First-principles data

reaction C5H6* → C5H5* + H* on the Mo(110) surface by rev-vdW-DF2 -> C-H distance in the transition state (breaking bond) 1.48 Å, magnitude of the transition state's imaginary frequency (rigid slab) 920 cm-1, net Bader charge on the adsorbate in the transition state -1.16 e, zero-point correction to the forward barrier -0.16 eV
Si3N4 in P63/m, cleavage along a (10-10) plane decorated with H interstitials, β-Si3N4 type, H coverage of the cleavage plane 9.06 atoms/nm² (2 per primitive 1×1 cell), neutral supercell, cleavage between atomic layers 1.24 Å apart, Si termination on both faces by r2SCAN+rVV10 on r2SCAN geometries (remark: not checked against measurements; may depend on the slab's thickness) -> change in the relaxed work of separation per H atom (its segregation energy from the crystal to the new surface, negative if it embrittles) -2.77 eV, relative change in the relaxed work of separation (from the pure crystal's) -76.2 %, relaxed work of separation (both faces together) 1.259 J/m²
reaction SiH4* + Cl* → SiH3* + HCl* on Si-terminated NiSi2(111) by rev-vdW-DF2 (remark: not checked against measurements) -> reaction energy (each species adsorbed separately) 0.66 eV
gas-phase dissociative electron attachment e⁻ + HfF2(NMe2)2 → HfF(NMe2)2 + F⁻ by ωB97M-V//ωB97X-D3(BJ) (remark: not checked against measurements) -> thermochemical threshold energy at 0 K 3.67 eV
RuAl in Pm-3m, (211) surface, 15.8 Å slab, relaxed in the 1×1 cell, cut between atomic planes 1.22 Å apart, with Ru and Al outermost on both sides, for the Ru atom 1.02 Å below the outermost atom by r2SCAN (remark: r2SCAN probably overstates the clean faces' magnetism) -> outward displacement from the bulk site 0.11 Å, lateral displacement from the bulk site 0.13 Å, Bader charge -1.74 e, shortest Ru-Al distance 2.573 Å, atomic magnetic moment 0.34 μB
gas-phase dissociative ionization e⁻ + SiF3(OiPr) → SiF3 + OiPr⁺ (rearranged) + 2 e⁻ by B2GP-PLYP-D3(BJ)//ωB97X-D3(BJ) (remark: not checked against measurements) -> thermochemical threshold energy at 0 K 11.07 eV
attack of aqueous HF on Si(SiH3)F2–H (molecular model of Si) with Si–H bond rupture, associative pathway, 3 additional explicit waters, etchant concentration 1 mol/L by ωB97M-V/SMD//B3LYP-D4 (remark: this method missed its lab check) -> Gibbs energy of the reactant complex relative to the separated reactants (25 °C) 19.6 kJ/mol, Gibbs energy of the first transition state relative to the separated reactants (Si-F forms and H transfer, 25 °C) 22.7 kJ/mol, Gibbs energy of the intermediate relative to the separated reactants (adduct, 25 °C) 12.1 kJ/mol, Gibbs energy of the second transition state relative to the separated reactants (Si-H breaks and H transfer, 25 °C) 51.4 kJ/mol, Gibbs energy of the product complex relative to the separated reactants (25 °C) -74.9 kJ/mol
ALD surface step NH3* + O* → NH2* + OH* on Ir(111) with 7.8 nm⁻² of preadsorbed O, periodic surface cell of 1.03 square nanometres by optB88-vdW//rev-vdW-DF2 (remark: not checked against measurements) -> reaction energy (each species adsorbed separately) 0.77 eV
polar orthorhombic ZrO2 (space group Pca2₁), (111) film, -1% biaxial strain, homogeneous switching with exchange of the polar and spacer layers by HSE06 on r2SCAN+rVV10 geometries -> theoretical band gap (at the transition state) 5.87 eV
gas-phase dissociation HMe-amd → CH3NHC(CH3)NCH2 + H, parent molecule: N,N'-dimethylacetamidine by B2GP-PLYP-D3(BJ)//ωB97X-D3(BJ) (remark: not checked against measurements) -> bond dissociation energy at 0 K 3.63 eV
Ru(tmm)(CO)3 adsorbed on Ru(0001) precovered with 7.5 NH per nm², 1.59 nm² cell, tmm: trimethylenemethane by rev-vdW-DF2 (remark: this method missed its lab check on clean surfaces) -> adsorption energy (negative if bound) -2.65 eV
(2×1)-reconstructed Si0.5Ge0.5(100) surface with every dimer atom capped by a single H, recoil ejection of H from the surface, outermost H coordinated to 1 Ge of the surface, kicked straight out along the normal, lateral cell area 1.22 nm², 0 K by r2SCAN+rVV10 on r2SCAN geometries (remark: not checked against measurements) -> frozen-atom removal energy (to take neutral H far away with every atom frozen) 3.18 eV
La,Al-codoped m-Hf0.5Zr0.5O2 (P21/c), 6.25% La and 6.25% Al per cation site, compensating V_O on 3.12% of O sites, fully relaxed, single Hf14Zr14La2Al2O62 SQS by LDA (remark: not checked against measurements; the polar phase is strongly distorted) -> energy relative to the polar Pca21 phase -17.5 meV per formula unit
single nickel adatom on Ni(111) under a 1.5% biaxial tensile strain by RPBE (remark: the same calculation in r2SCAN+rVV10 missed its lab check on metal adatoms) -> adsorption energy from the free atom (negative if bound) -3.114 eV
gas-phase insertion reaction of SiCl2 with MoOF4 giving MoO(SiCl2F)F3 by ωB97X-D3(BJ) -> Mo-F distance (reacting bond in the first reactant) 1.84 Å, Mo-F Mayer bond order (reacting bond in the first reactant) 0.90, Hirshfeld charge on the Mo in the first reactant 1.13 e
gas-phase reaction BiF3 + NH3 → BiF2(NH2) + HF by CCSD(T)//PBE0-D3(BJ) (remark: not checked against measurements; the saddle lies below the separated products; the barrier from the reactants' complex may be much higher) -> activation enthalpy at 298 K (one step, from separated reactants) 9.4 kJ/mol